Computed values

monoclinic BaGeAs2O8 [C2/m], -3% biaxial strain in the (001) plane by PET-MAD-S 1.6 (machine-learned potential) → energy relative to the unstrained cell 16.04 meV/atom, mean in-plane stress, positive in tension -6.330 GPa
tetragonal MgZnO2 [P4/mmm], +1.5% uniaxial strain along [110] by BEEF-vdW → energy relative to the unstrained cell 0.971 meV/atom, uniaxial stress, positive in tension 2.225 GPa
cadmoselite (CdSe), +1.6% biaxial strain in the (11-20) plane by DFT-PBEsol → energy relative to the unstrained cell 2.824 meV/atom, mean in-plane stress, positive in tension 1.145 GPa
tetragonal BAl4As4Sb [I-4m2], +3% shear strain between [100] and [001] by PET-OMAD-S+D3(BJ) (machine-learned potential) → energy relative to the unstrained cell 2.732 meV/atom, shear stress 1.368 GPa
wurtzite CdTe [P63mc], +1% uniaxial strain along [0001] by DFT-r2SCAN → energy relative to the unstrained cell 0.596 meV/atom, uniaxial stress, positive in tension 0.543 GPa
rhombohedral MgCdSSe [R3m], -0.75% biaxial strain in the (0001) plane by PBEsol+D3 → energy relative to the unstrained cell 0.924 meV/atom, mean in-plane stress, positive in tension -0.713 GPa
kesterite Ag2ZnSnTe4, +2.25% biaxial strain in the (001) plane, other dimensions held by r2SCAN+SOC → energy relative to the unstrained cell 8.854 meV/atom, mean in-plane stress, positive in tension 1.853 GPa
hexagonal ZnS, +2.4% uniaxial strain along [11-20], other dimensions held by PET-MAD-S 1.6 (machine-learned potential) → energy relative to the unstrained cell 4.107 meV/atom, uniaxial stress, positive in tension 2.775 GPa
monoclinic AuTlBr4 [C2/m], -2.25% biaxial strain in the (010) plane, other dimensions held by rVV10 → energy relative to the unstrained cell 4.492 meV/atom, mean in-plane stress, positive in tension -1.023 GPa
rhombohedral SnB2TiS6 [R-3], -0.5% biaxial strain in the (0001) plane by TM → energy relative to the unstrained cell 0.622 meV/atom, mean in-plane stress, positive in tension -0.506 GPa
tetragonal PdO [P42/mmc], +1% uniaxial strain along [001] by MACE-MPA-0 (machine-learned potential) → energy relative to the unstrained cell 0.455 meV/atom, uniaxial stress, positive in tension 1.121 GPa
tetragonal MgHg4STe4 [I-4m2], -1.5% biaxial strain in the (001) plane by MACE-MPA-0 (machine-learned potential) → energy relative to the unstrained cell 1.998 meV/atom, mean in-plane stress, positive in tension -0.625 GPa
orthorhombic Mg2Rh3In [Cmmm], -2.25% uniaxial strain along [100] by PET-OMat-S (machine-learned potential) → energy relative to the unstrained cell 4.301 meV/atom, uniaxial stress, positive in tension -3.841 GPa
PtS [P42/mmc], +2% uniaxial strain along [100] by rVV10 → energy relative to the unstrained cell 3.407 meV/atom, uniaxial stress, positive in tension 2.833 GPa
tetragonal NbAu4 [I4/m], -1.6% uniaxial strain along [001] by PET-OMat-S (machine-learned potential) → energy relative to the unstrained cell 0.691 meV/atom, uniaxial stress, positive in tension -0.677 GPa
zinc-blende BeS [F-43m], -1% biaxial strain in the (110) plane by PET-MAD-S 1.6 (machine-learned potential) → energy relative to the unstrained cell 1.943 meV/atom, mean in-plane stress, positive in tension -2.231 GPa